Calculated properties

a-InGaZnO4 at a low density of 5.24 g/cm³, O atom (bonded to 2 Ga and 1 Zn at 1.86 to 2.04 Å), pristine structure from quench run 4 by r²SCAN with semicore states (remark: such values missed their lab check; a learned potential made the glass) → ¹⁷O quadrupole coupling constant (C_Q) 6.24 MHz